Computed values

A (110) slab of eta-AuSn4 [Ccce] (slab thickness = 11.6 Å) was studied in DFT-PBE, where its specific surface energy equals 0.41 J m-2.
Within MACE-MPA-0 (machine-learned potential), Y4Al2SnPbSi4 [P-1] is found to have an E_f of -0.50 eV atom⁻¹.